First-principles data

compound, symmetry, case, method, remark, emission peak if radiative (electron capture at charge +1) [eV]
HfZrO4, P-1, "As on Zr's site, an ordered alloy", r2SCAN with HSE06 band edges, such peaks were too low in GaN; this method missed its lab check on levels, 0.90